## tetragonal Sn2InAg (space group P4/mmm, #123), (110) surface, d_slab = 11.7 Å
optB88-vdW results
remark: doubtful: it includes the strain energy of another functional's geometry
E_surf: 0.46 J/m^2

## rhombohedral InHfSe2 (space group R3m, #160), (11-20) surface, d_slab = 7.2 Å
hybrid DFT (HSE06) results
remark: doubtful: it includes the strain energy of another functional's geometry
E_surf: 0.57 J/m^2